First-principles data

r2SCAN+rVV10 run on R-3c Al2O3(0001) on Im-3m Fe(111) (remark: this method missed its lab check) finished: film material's bulk static relative permittivity normal to the interface = 11.2, high-frequency relative permittivity ε_∞ of the film's bulk crystal along the interface normal = 3.08
r2SCAN with hybrid band edges run on amorphous Sc0.6Zr0.4O1.7 on 4H-SiC (remark: a learned potential made the glass; this method failed a lab check: barrier for electrons) finished: conduction band lineup (Sc0.6Zr0.4O1.7 measured from 4H-SiC) = 0.311 eV